ZnReO3 (R-3, No. 148) / AM05 / effective mass of electrons 1.34 m₀
Ti2PtNiAl2 (P-6m2, No. 187) / EAM (force field) (remark: without LO-TO splitting) / highest phonon wavenumber at q = 0 (without LO–TO splitting) 319 cm⁻¹
PdCuZn (I4mm, No. 107), lattice fixed to that of PdAuZn / DFT-r2SCAN / avg. NN distance rNN 2.705 angstrom / Cu-site bond length averaged over the 12 nearest neighbours 2.804 angstrom
Mg3N2 (P63/mmc) / SCAN / calculated minimum direct band gap 1.908 eV [measured: Mg3N2 (anti-bixbyite, Ia-3): band gap = 2.8 eV]
CuNCO (Cmcm) / rVV10 / volume 13.3 Å³ per atom
Hf2ZrCuN (P4/mmm, No. 123) / DFT-HSE06 (remark: without LO-TO splitting) / highest phonon wavenumber at q = 0 (without LO–TO splitting) 625 cm⁻¹
La2PdZnAs2O2 (P-4m2, No. 115), under uniaxial strain of +1.6% in the [100] direction, other dimensions fixed / MS-B86bl / DOS within ~0.2 eV of EF 0.447 states/eV per atom
YCuGa5 (P4/mmm, No. 123) / DFT-r2SCAN / volume 17.9 Å³ per atom
In4AlGaAs4Sb2 (P1, No. 1) / DFT-PBEsol (remark: doubtful: it relaxed to a cell whose proportions differ from the given one's by over 8%) / volume 28.2 Å³ per atom
BaSrTa2O6 (P4/mmm), +3.6% shear strain between [001] and [110] / DFT-HSE06 / DOS within ~0.2 eV of EF 0.210 states/eV per atom / elastic strain energy 3.279 meV atom⁻¹ / shear stress component 2.273 GPa
Zn7Se6Te (Imm2, No. 44) / Stillinger-Weber (force field) / volume 23.6 Å³ per atom
ordered Na0.75Li0.25Br (Pm-3m, No. 221) / DFT (LDA) / volume 23.1 Å³ per atom
ordered In0.5Al0.5N (P3m1, No. 156), under 4 GPa / DFT-PBEsol / calculated energy band gap 0.99 eV [measured: In0.5Al0.5N (alloy, wurtzite, P63mc): optical gap = 2.56 eV (film, sputtered on sapphire, degenerate n-type 10^20-10^21 cm-3, Burstein-Moss shifted)]
ReIr5 (Cmmm, No. 65), +1.5% equibiaxial strain in (001) / HSEsol / DOS within ~0.2 eV of EF 0.575 states/eV per atom / elastic strain energy 14.52 meV atom⁻¹ / average in-plane stress (tensile positive) 10.90 GPa
Hf3ZrC (Pm-3m, No. 221) / DFT-HSE06 / DOS within ~0.2 eV of EF 1.269 states/eV per atom
SrBe2As2 (I4/mmm, No. 139) / DFT-r2SCAN / effective mass of electrons 0.53 m₀